Task: estimate the HSE06 result for K4OBr2 [I4/mmm].
Answer: calculated E_gap 2.2 eV

Task: estimate the r²SCAN result for PtGeS [Pca2_1] (gap: HSE06, wavelength: 589, thickness: 500).
Answer: calculated Kane energy parameter of the lowest vertical band-to-band transition 0.77 eV